orthorhombic lead tantalum sulfide (PbTa$_{2}$S$_{4}$) [Pmc2$_{1}$, No. 26], (100)-oriented surface; r2SCAN meta-GGA; work function: 3.8 eV
hexagonal scandium aluminum nitride (Sc$_{3}$AlN$_{2}$) [P6$_{3}$/mmc, No. 194], (10$\bar{1}$0)-oriented surface; r2SCAN meta-GGA; work function: 3.1 eV
(110)-oriented tetragonal Ni-Ti-Sn compound Ni$_{2}$TiSn surface [P4/mmm, No. 123], spin-restricted; r2SCAN meta-GGA; work function: 4.2 eV
(11$\bar{2}$2)-oriented hexagonal MoP surface; r2SCAN meta-GGA; work function: 4.5 eV
Hf3O [Cmmm], (310) surface; r2SCAN meta-GGA; work function: 4.3 eV
Ta6In3C4 [P-3m1], (0001) surface; r2SCAN meta-GGA; work function: 4.2 eV
(105)-oriented tetragonal Mg-Rh-Pt compound Mg$_{2}$RhPt$_{2}$ surface [I4/mmm, No. 139]; GGA-PBEsol; work function: 4.6 eV
(11$\bar{2}$)-oriented monoclinic Sc-Ag-Hg compound ScAg$_{3}$Hg$_{2}$ surface [C2/m, No. 12]; r2SCAN meta-GGA; work function: 4.2 eV
monoclinic actinium copper arsenide (AcCuAs$_{2}$) [P2$_{1}$/m, No. 11], (012)-oriented surface; r2SCAN+rVV10; work function: 3.9 eV
(110)-oriented cubic Hf-Ta-Os compound Hf$_{2}$TaOs surface [Fm$\bar{3}$m, No. 225]; r2SCAN meta-GGA; work function: 4.4 eV
(061)-oriented orthorhombic Sc-Ir-Ga compound Sc$_{5}$Ir$_{4}$Ga surface [Cmmm, No. 65]; r2SCAN meta-GGA; work function: 3.7 eV
TiAl2 [C2/m], (40-1) surface; GGA-PBEsol; work function: 4.4 eV